First-principles data

Calculations on PtCuCaSi2 in I-4m2 with DFT-r2SCAN (remark: without LO-TO splitting) yield a maximum zone-center phonon frequency (no LO-TO splitting) of 401 1/cm.
Calculations on Mg4SSe2Te in P-4m2 (-0.8% uniaxial strain along [110]) with DFT-PBEsol (remark: without LO-TO splitting) yield a maximum zone-center phonon frequency (no LO-TO splitting) of 336 1/cm.